* Ru2PtCuAl2 [P4/mmm], Ag substituting for Pt, 1 in 4: hybrid DFT (HSE06) density of states within about 0.4 eV of the Fermi level 0.593 states/eV per atom
* monoclinic In7AsSb6 [#8], Pb atom occupying an In lattice site (site 7 of 7), 1 in 21: hybrid DFT (HSE06) density of states within about 0.4 eV of the Fermi level 0.080 states/eV per atom
* cubic TaRhCoZn [#216], neutral Ta on the Co site, 32-atom cell: DFT-PBEsol density of states within about 0.4 eV of the Fermi level 0.692 states/eV per atom, net spin moment of the cell 0.000 μB, largest spin moment on one atom 0.000 μB
* orthorhombic ZrVNi [#38]: DFT (r2SCAN) density of states within about 0.4 eV of the Fermi level 1.105 states/eV per atom
* θ-TaN [P-6m2], Ti substituting for Ta, 1 in 18: DFT (r2SCAN) density of states within about 0.4 eV of the Fermi level 0.221 states/eV per atom
* trigonal CaCuAl [#157]: DFT (r2SCAN) density of states within about 0.4 eV of the Fermi level 0.498 states/eV per atom
* orthorhombic Ni8ZnSi2 [#71]: hybrid DFT (HSE06) density of states within about 0.4 eV of the Fermi level 0.387 states/eV per atom
* trigonal Ca2Zn6Si3 [#157], neutral Si on the Zn site (4-fold site), 33-atom cell: DFT-PBEsol density of states within about 0.4 eV of the Fermi level 0.199 states/eV per atom
* orthorhombic Ca2ZnGa4Al3 [#21], Sn atom occupying a Ga lattice site (site 2 of 3), 1 in 12: hybrid DFT (HSE06) density of states within about 0.4 eV of the Fermi level 0.191 states/eV per atom
* monoclinic Y4GeBiSe2 [#10]: r2SCAN+SOC density of states within about 0.4 eV of the Fermi level 0.273 states/eV per atom
* trigonal WAlN2 [#156], neutral missing Al atom (site 1 of 2), 32-atom cell: MS-PBEl density of states within about 0.4 eV of the Fermi level 0.280 states/eV per atom
* Ag2RhCl6 [R-3]: DFT (r2SCAN) density of states within about 0.4 eV of the Fermi level 0.890 states/eV per atom
* CdI2-type zirconium ditelluride: DFT (r2SCAN) density of states within about 0.4 eV of the Fermi level 0.247 states/eV per atom
* tetragonal ScZrN2 [#123]: r2SCAN+SOC density of states within about 0.4 eV of the Fermi level 0.218 states/eV per atom
* hexagonal SrCaPd4In2 [#187], neutral missing Pd atom (11-fold site), 32-atom cell: DFT-PBEsol density of states within about 0.4 eV of the Fermi level 0.469 states/eV per atom
* monoclinic Ba3Mg2Al7 [#12], neutral missing Mg atom, 36-atom cell: DFT (r2SCAN) density of states within about 0.4 eV of the Fermi level 0.438 states/eV per atom
* GeSi13C2 [Cm], neutral O interstitial, 32-atom cell: GFN1-xTB (tight binding) density of states within about 0.4 eV of the Fermi level 0.151 states/eV per atom
* trigonal Y3Zn2Ga [#164]: DFT (r2SCAN) density of states within about 0.4 eV of the Fermi level 0.672 states/eV per atom
* monoclinic YFe4Ni8 [#12], neutral interstitial O atom, 26-atom cell: N12 density of states within about 0.4 eV of the Fermi level 1.082 states/eV per atom, spin polarisation near the Fermi level -47.62 %, net spin moment of the cell 26.93 μB, largest spin moment on one atom 2.470 μB
* tetragonal La2MnIr3P4 [#115], neutral Mn on the P site (site 1 of 3), 30-atom cell: DFT (r2SCAN) density of states within about 0.4 eV of the Fermi level 0.461 states/eV per atom, spin polarisation near the Fermi level 7.21 %, net spin moment of the cell 13.39 μB, largest spin moment on one atom 3.587 μB
* orthorhombic Sc4AlBiN2 [#38]: hybrid DFT (HSE06) density of states within about 0.4 eV of the Fermi level 0.386 states/eV per atom
* monoclinic Ta2WGe3Si3 [#5], Mn atom occupying a Ta lattice site, 1 in 6: DFT (r2SCAN) density of states within about 0.4 eV of the Fermi level 0.290 states/eV per atom
* hexagonal Ti4GeC2P [#187], neutral Ge interstitial, 32-atom cell: r2SCAN+SOC density of states within about 0.4 eV of the Fermi level 0.407 states/eV per atom
* β-molybdenum digermanide, Ta atom occupying a Ge lattice site, 1 in 18: DFT-PBEsol density of states within about 0.4 eV of the Fermi level 0.287 states/eV per atom